[SevenNet-0 (machine-learned potential)] orthorhombic ordered Cd0.5Hg0.5Se0.5Te0.5 (#25), [001]–[010] shear strain: +5.4%: ΔE vs. the undeformed cell = 4.155 meV/atom, σ_shear = 0.749 GPa
[rigid-ion Morse (force field)] tetragonal Ba3Sn2TiO9 (#123), (100) in-plane biaxial strain of +1.6%: ΔE vs. the undeformed cell = 5.673 meV/atom, direction-averaged in-plane stress σ_ip (positive for tension) = 4.042 GPa
[PBE] monoclinic GeSi2O6 (#5), ε = -3% along [100], all other strain components zero: ΔE vs. the undeformed cell = 3.153 meV/atom, uniaxial stress σ (positive in tension) = -2.212 GPa
[MACE-MPA-0 (machine-learned potential)] hexagonal RbLi4La (#191), uniaxial strain ∥ [0001]: -2%: ΔE vs. the undeformed cell = 0.616 meV/atom, uniaxial stress σ (positive in tension) = -0.252 GPa
[LDA] cubic sodium tantalate, +3% biaxial (001) strain at constant perpendicular cell length: ΔE vs. the undeformed cell = 34.76 meV/atom, direction-averaged in-plane stress σ_ip (positive for tension) = 14.54 GPa
[PET-OMat-S (machine-learned potential)] tetragonal Sr2PbTiO6 (#99), [110]–[001] shear strain: +1.5%: ΔE vs. the undeformed cell = 0.241 meV/atom, σ_shear = 0.361 GPa
[MACE-MPA-0+D3(BJ) (machine-learned potential)] monoclinic ordered In0.6Ga0.4As (#8), -3% biaxial (100) strain at constant perpendicular cell length: ΔE vs. the undeformed cell = 22.00 meV/atom, direction-averaged in-plane stress σ_ip (positive for tension) = -4.767 GPa
[PET-MAD-S 1.6 (machine-learned potential)] cubic carbon (#227), (001) in-plane biaxial strain of +3.6%: ΔE vs. the undeformed cell = 46.25 meV/atom, direction-averaged in-plane stress σ_ip (positive for tension) = 35.00 GPa
[PBEsol] hexagonal Mg2PBr (#187), [1-100]–[11-20] shear strain: +4.5%: ΔE vs. the undeformed cell = 0.605 meV/atom, σ_shear = 0.178 GPa
[TPSS] cubic ordered W0.5Mo0.5O3 (#225), uniaxial strain ∥ [111]: +1%: ΔE vs. the undeformed cell = 0.784 meV/atom, uniaxial stress σ (positive in tension) = 1.814 GPa
[SevenNet-0 (machine-learned potential)] AuBe5-type HfNi5, uniaxial strain ∥ [110]: +1.5%: ΔE vs. the undeformed cell = 1.558 meV/atom, uniaxial stress σ (positive in tension) = 2.682 GPa
[rev-vdW-DF2] Ge2SbAlTe5 (P3m1), +2% biaxial strain in the (0001) plane: ΔE vs. the undeformed cell = 5.298 meV/atom, direction-averaged in-plane stress σ_ip (positive for tension) = 1.455 GPa
[PBEsol] molybdenum diselenide, two-dimensional (2D) nanosheet, under an in-plane biaxial strain of +1%: ΔE vs. the undeformed cell = 2.541 meV/atom, mean in-plane 2D stress (positive = tensile) = 1.396 N/m
[PBEsol] monoclinic cesium hydrogen sulfate, uniaxial strain ∥ [100]: -1.6%: ΔE vs. the undeformed cell = 0.345 meV/atom, uniaxial stress σ (positive in tension) = -0.321 GPa
[PET-MAD-S 1.6+D3(BJ) (machine-learned potential)] HfO2 (Pca21), +1.6% uniaxial strain along [010], other dimensions held: ΔE vs. the undeformed cell = 3.690 meV/atom, uniaxial stress σ (positive in tension) = 6.728 GPa
[CHGNet 0.3.0 (machine-learned potential)] tetragonal ordered Ba0.5Sr0.5TiO3 (#123), (100) in-plane biaxial strain of -2.4%: ΔE vs. the undeformed cell = 13.84 meV/atom, direction-averaged in-plane stress σ_ip (positive for tension) = -7.636 GPa
[PET-OMat-S (machine-learned potential)] orthorhombic TaMo (#65), (100) in-plane biaxial strain of +2.25%: ΔE vs. the undeformed cell = 16.86 meV/atom, direction-averaged in-plane stress σ_ip (positive for tension) = 7.024 GPa
[PET-OMat-S (machine-learned potential)] monoclinic ordered Hf0.25Zr0.75N (#12), ε = +2.4% along [100], all other strain components zero: ΔE vs. the undeformed cell = 8.298 meV/atom, uniaxial stress σ (positive in tension) = 9.029 GPa
[PET-OMat-S (machine-learned potential)] rhombohedral Ti4Co7Ge3Si3 (#160), (0001) in-plane biaxial strain of -1%: ΔE vs. the undeformed cell = 3.051 meV/atom, direction-averaged in-plane stress σ_ip (positive for tension) = -3.897 GPa
[PBEsol] Ru4GeSi3 (R3), +3% uniaxial strain along [0001]: ΔE vs. the undeformed cell = 11.59 meV/atom, uniaxial stress σ (positive in tension) = 9.311 GPa
[LDA] monoclinic Ga2AlBN4 (#6), -3% biaxial (001) strain at constant perpendicular cell length: ΔE vs. the undeformed cell = 31.00 meV/atom, direction-averaged in-plane stress σ_ip (positive for tension) = -18.64 GPa
[PET-OMat-S (machine-learned potential)] rhombohedral Cs2In2Br3F3 (#160), +3.6% biaxial (0001) strain at constant perpendicular cell length: ΔE vs. the undeformed cell = 7.405 meV/atom, direction-averaged in-plane stress σ_ip (positive for tension) = 0.940 GPa
[PET-OMat-S+D3(BJ) (machine-learned potential)] perite PbBiO2Cl, (100) in-plane biaxial strain of -3%: ΔE vs. the undeformed cell = 13.69 meV/atom, direction-averaged in-plane stress σ_ip (positive for tension) = -3.956 GPa
[PBEsol] orthorhombic ordered Si0.5Sn0.5 (#51), (001) in-plane biaxial strain of -2.4%: ΔE vs. the undeformed cell = 10.95 meV/atom, direction-averaged in-plane stress σ_ip (positive for tension) = -2.726 GPa
[PET-OMAD-S+D3(BJ) (machine-learned potential)] BaMg2Bi2 (P-3m1), +1.5% biaxial strain in the (0001) plane: ΔE vs. the undeformed cell = 3.206 meV/atom, direction-averaged in-plane stress σ_ip (positive for tension) = 1.031 GPa
[PBE] ordered Hf0.5Ti0.5SSe, two-dimensional (2D) nanosheet, uniaxial strain ε_xx = +1.5%, x ∥ shortest lattice vector: ΔE vs. the undeformed cell = 1.917 meV/atom, σ_2D (uniaxial, tensile positive) = 1.071 N/m
[PET-OMAD-S (machine-learned potential)] orthorhombic SnWS4 (#74), (001) in-plane biaxial strain of +0.5%: ΔE vs. the undeformed cell = 0.252 meV/atom, direction-averaged in-plane stress σ_ip (positive for tension) = 0.361 GPa
[CHGNet 0.3.0 (machine-learned potential)] pyrochlore cadmium pyrotantalate, (001) in-plane biaxial strain of +1.5%: ΔE vs. the undeformed cell = 4.785 meV/atom, direction-averaged in-plane stress σ_ip (positive for tension) = 3.800 GPa
[PBE] trigonal Ga2AlP3 (#156), uniaxial strain ∥ [1-100]: -2.4%: ΔE vs. the undeformed cell = 4.877 meV/atom, uniaxial stress σ (positive in tension) = -3.047 GPa
[rev-vdW-DF2] orthorhombic PbGeS2 (#26), uniaxial strain ∥ [100]: -1%: ΔE vs. the undeformed cell = 0.389 meV/atom, uniaxial stress σ (positive in tension) = -0.507 GPa
[PET-OMat-S (machine-learned potential)] rhombohedral YSc3O6 (#146), +4.5% biaxial (11-20) strain at constant perpendicular cell length: ΔE vs. the undeformed cell = 50.13 meV/atom, direction-averaged in-plane stress σ_ip (positive for tension) = 12.77 GPa
[rigid-ion Morse (force field)] Ba2ZrTiO6 (P4/mmm), +0.8% uniaxial strain along [110]: ΔE vs. the undeformed cell = 0.671 meV/atom, uniaxial stress σ (positive in tension) = 1.938 GPa